DFT results

alpha-cristobalite SiO2 (101) surface carrying 4.9 × 10¹⁴ NH2/cm², gain peak (mostly the symmetric N-H stretch of NH2 bonded to Hf and Si) in the infrared difference spectrum (after less before, reacting groups only, field normal to the surface, 20 cm-1 line width) of the step N-H* + HfCl4 → N-HfCl3* + HCl, 1.6 nm² supercell | r2SCAN+rVV10 (remark: not checked against measurements; one of several forms of this termination; the product may have lower forms) | infrared intensity gained (per cell, as that of one line of the same height): 1.0 km/mol
(2×1)-reconstructed Si(100) surface with each dimer atom capped by a single H, gain peak (mostly the wag of CH2 bonded to two C) in the infrared difference spectrum (after less before, reacting groups only, field normal to the surface, 20 cm-1 line width) of the step Si-H* + Si(nPr)(OMe)3 → Si-Si(nPr)(OMe)2* + MeOH, 1.2 nm² supercell | r2SCAN+rVV10 (remark: not checked against measurements; this method's intensities are noisy on Si and Ge, and weak ones by twofold or more; the product may have lower forms) | infrared intensity gained (per cell, as that of one line of the same height): 2.3 km/mol